At the DFT (LDA) level, MoO6Pb3 [C2/m, No. 12] shows an electron band mass of 0.63 m0.
According to DFT-HSE06, AlAuTe2 [I-42d, No. 122] has an electron band mass of 0.09 m0.